{"formula": "gas-phase dissociative electron attachment e⁻ + LaCl2(NHMe) → LaCl(NHMe) + Cl⁻", "xc": "PBE0-D3(BJ)//ωB97X-D3(BJ)", "remark": "not checked against measurements", "thermochemical threshold energy at 0 K [eV]": 1.82}
{"formula": "the gas-phase dissociative ionization e⁻ + CF3OCHF2 → CHF2OCF2 + F⁺ + 2 e⁻", "case": "parent molecule: difluoromethyl trifluoromethyl ether", "xc": "ωB97M-V//ωB97X-D3(BJ)", "thermochemical threshold energy at 0 K [eV]": 22.92}
{"formula": "the gas-phase ion-pair formation e⁻ + Ru(Me-amd)2(CO) → Ru(Me-amd)(CO)⁺ + Me-amd⁻ + e⁻", "case": "Me-amd: N,N'-dimethylacetamidinato", "xc": "r2SCAN-D4//ωB97X-D3(BJ)", "remark": "not checked against measurements", "thermochemical threshold energy at 0 K [eV]": 8.40}
{"formula": "the gas-phase ion-pair formation e⁻ + NbF4(NCO) → NbF3(NCO)⁺ + F⁻ + e⁻", "xc": "ωB97M-V//ωB97X-D3(BJ)", "remark": "not checked against measurements", "thermochemical threshold energy at 0 K [eV]": 9.57}
{"formula": "dissociative ionization of gaseous CrO2F into CrO2 + F⁺ + 2 e⁻ by electron impact", "xc": "B2GP-PLYP-D3(BJ)//ωB97X-D3(BJ)", "remark": "not checked against measurements; the double hybrid and the other functionals disagree; spin-contaminated", "thermochemical threshold energy at 0 K [eV]": 20.70}
{"formula": "gas-phase ion-pair formation e⁻ + tBuSH → (CH3)2CSH⁺ + CH3⁻ + e⁻", "case": "parent molecule: tert-butanethiol", "xc": "r2SCAN-D4//ωB97X-D3(BJ)", "remark": "not checked against measurements", "thermochemical threshold energy at 0 K [eV]": 9.71}
{"formula": "dissociative ionization of gaseous GaH3(NH3) into GaH2(NH3) + H⁺ + 2 e⁻ by electron impact", "xc": "r2SCAN-D4//ωB97X-D3(BJ)", "remark": "not checked against measurements", "thermochemical threshold energy at 0 K [eV]": 17.05}
{"formula": "gas-phase ion-pair formation e⁻ + Ni(OH)(acac) → Ni(acac)⁺ + OH⁻ + e⁻", "case": "acac: acetylacetonato", "xc": "B2GP-PLYP-D3(BJ)//ωB97X-D3(BJ)", "remark": "not checked against measurements", "thermochemical threshold energy at 0 K [eV]": 9.04}
{"formula": "electron-induced ion-pair dissociation of gaseous SnCl3(NC4H8) into the SnCl3⁻ anion and a rearranged NC4H8⁺ cation", "case": "ligand: pyrrolidino", "xc": "PBE0-D3(BJ)//ωB97X-D3(BJ)", "remark": "not checked against measurements", "thermochemical threshold energy at 0 K [eV]": 3.61}
{"formula": "gas-phase dissociative electron attachment e⁻ + SiF2(OEt) → SiF(OEt) + F⁻", "xc": "CCSD(T)//ωB97X-D3(BJ)", "remark": "not checked against measurements", "thermochemical threshold energy at 0 K [eV]": 1.15}
{"formula": "electron-induced ion-pair dissociation of gaseous SiH2(NSi2H6) into the SiH2⁻ anion and a rearranged NSi2H6⁺ cation", "xc": "PBE0-D3(BJ)//ωB97X-D3(BJ)", "remark": "not checked against measurements", "thermochemical threshold energy at 0 K [eV]": 8.43}
{"formula": "gas-phase ion-pair formation e⁻ + SnH2Ph → SnHPh⁺ + H⁻ + e⁻", "xc": "B2GP-PLYP-D3(BJ)//ωB97X-D3(BJ)", "remark": "not checked against measurements", "thermochemical threshold energy at 0 K [eV]": 9.10}
{"formula": "dissociative ionization of gaseous ZrF2(OH) into ZrF(OH) + F⁺ + 2 e⁻ by electron impact", "xc": "PBE0-D3(BJ)//ωB97X-D3(BJ)", "remark": "not checked against measurements; a ground state's spin is unsure", "thermochemical threshold energy at 0 K [eV]": 24.23}
{"formula": "the gas-phase dissociative ionization e⁻ + SbH → Sb⁺ + H + 2 e⁻", "xc": "CCSD(T)//ωB97X-D3(BJ)", "remark": "not checked against measurements; an atom's spin-orbit lowering may be too small", "thermochemical threshold energy at 0 K [eV]": 11.12}
{"formula": "dissociative electron ionisation of isolated FeI2(CO) (products: FeI2, CO⁺, 2 e⁻)", "xc": "ωB97M-V//ωB97X-D3(BJ)", "remark": "not checked against measurements", "thermochemical threshold energy at 0 K [eV]": 14.74}
{"formula": "gas-phase dissociative electron attachment e⁻ + Zr(MeCp)Me(OMe) → Zr(MeCp)(OMe)⁻ + CH3", "xc": "PBE0-D3(BJ)//ωB97X-D3(BJ)", "remark": "not checked against measurements; a ground state's spin is unsure", "thermochemical threshold energy at 0 K [eV]": 2.62}